Simulation summary

- zinc-blende GeSi (F-43m), Ag on Ge's site, ordered model, charge -1: r2SCAN (remark: rough, as its electronic state depends on the k-points; sensitive to a small gap between the defect's levels) Ag self-force constant along the softest principal axis 6.2 eV/Å², Ag self-force constant in the principal direction of intermediate stiffness 10.2 eV/Å², maximum principal value of the onsite force-constant tensor Φii of the silver atom 10.4 eV/Å²